Calculated properties

When Al_Ce in cubic cerium dioxide is calculated with DFT-r2SCAN, the closest aluminum–oxygen distance, charge state -1 is 1.82 Å and the aluminum displacement from the lattice site in the -1 charge state is 0.77 Å.